Computed values

compound	case	functional	remark	total reaction energy per atom removed [eV]
LiF(100)	reaction Li* + F* + Hhfac(g) → Li vacancy + Li(hfac)(g) + HF(g) at a top Li atom (originally bonded to 5 F), 1.18 nm² cell	r2SCAN+rVV10	this method missed its lab check on which materials etch	3.07